Computed values

Mo3As [Pm-3n] by LDA => formation energy -0.06 eV per atom
La3RuIn [P63/mmc] by r2SCAN => formation energy -0.51 eV per atom
RuNa₅O₄ [No. 12] by SCAN+rVV10 (remark: doubtful: it includes the strain energy of another functional's geometry) => formation energy -1.50 eV per atom
RhLaSb₂ [No. 129] by r2SCAN => formation energy -0.95 eV per atom
AlGa₃N₃As [No. 6] by PET-OMAD-S (machine-learned potential) => formation energy -0.45 eV per atom
Zn₃PtBa [No. 36] by PBEsol => formation energy -0.38 eV per atom
La₂GdO₃ [No. 164] by HSE06 (remark: doubtful: it includes the strain energy of another functional's geometry) => formation energy -2.83 eV per atom
K2CdGeSe2S2 [C2] by SCAN (remark: doubtful: it includes the strain energy of another functional's geometry) => formation energy -0.98 eV per atom
BiIn₂Ti₅ [No. 139] by r2SCAN => formation energy -0.21 eV per atom
PtFe₂B₂ [No. 127] by r2SCAN => formation energy -0.15 eV per atom
Cu₂AgNi [No. 160] by r2SCAN+rVV10 (remark: doubtful: it includes the strain energy of another functional's geometry) => formation energy 0.17 eV per atom
CoYSi [No. 129] by LDA (remark: doubtful: it includes the strain energy of another functional's geometry) => formation energy -0.84 eV per atom